Computed values

PET-OMat-S (machine-learned potential) gives VNb2TaO8 (Cmm2) (-0.5% biaxial strain in the (001) plane) a volume per atom of 12.1 Å^3/atom. DFT-PBEsol predicts that CaSO4 (F-43m) (remark: doubtful) has a hole effective mass (harmonic mean over directions) of 3.794 mₑ. In the lab, unstrained AgCl (Fm-3m) shows a smallest direct gap of 5.15 eV (single crystal, direct transition at zone centre). DFT-PBE gives rock salt AgCl (-1.5% uniaxial strain along [001]) a calculated minimum vertical band gap of 3.012 eV. PBE+D3(BJ) gives In2SeS (R3m) a cell parameter a of 3.960 Å, a c lattice constant of 24.54 Å, a mass density of 5.094 g/cm3, an avg. NN distance rNN of 2.598 Å, a shortest center-to-vertex distance in the S coordination polyhedron of 2.555 Å and a longest S bond length in the first coordination shell of 2.555 Å.